First-principles data

Mg(OH)F [P2_12_12_1, #19] was studied in DFT (r2SCAN), where its mean electron effective mass equals 0.48 electron masses.
RhF4 [Cmmm, #65] was studied in r2SCAN+rVV10, where its mean electron effective mass equals 33.00 electron masses.
Pb3Mn5V2O16 [P-3m1, #164] was studied in r2SCAN+U, where its mean electron effective mass equals 1.40 electron masses.
Mn(H2SO4)2(HSO4)2 [P2_1/c, #14] was studied in r2SCAN+U+rVV10, where its mean electron effective mass equals 0.55 electron masses.
Within r2SCAN+rVV10, C4H12Cl2PdS2 [P2_1/c, #14] is found to have a mean electron effective mass of 2.10 electron masses.
Within r2SCAN+rVV10, Fr5AuPoO2 [P4/mmm, #123] is found to have a mean electron effective mass of 0.42 electron masses.
Li2B2O4(OH)4 [P21/c] was studied in r2SCAN+rVV10, where its mean electron effective mass equals 1.40 electron masses.
Rb2HfSi2O7 [P21/m] was studied in DFT (r2SCAN), where its mean electron effective mass equals 0.54 electron masses.